Simulation summary

PtSrGe3 in I4mm (pressurized to 5 GPa) was studied in vdW-DF-cx, where its density of electronic states g(E) within roughly 0.2 eV on either side of the Fermi level equals 0.314 states/eV per atom.
InTlNa2Br4 in P2/m (-3% [100] uniaxial strain) was studied in HSE06, where its lattice constant a equals 7.460 Å, its cell length b equals 4.482 Å, its length of lattice vector c equals 8.070 Å, its D_calc equals 4.452 g/cc, its avg. NN distance r_NN equals 3.082 Å and its minimum first-shell coordination distance d_min of Br equals 2.994 Å.
Within SevenNet-0 (machine-learned potential), Ca2CdAsSb in Cmc21 is found to have a heat of formation of -0.88 eV/atom.
Within r2SCAN, Mg3CdO4 in Pmmm (remark: without LO-TO splitting) is found to have a highest optical phonon frequency at Γ of 596 cm-1.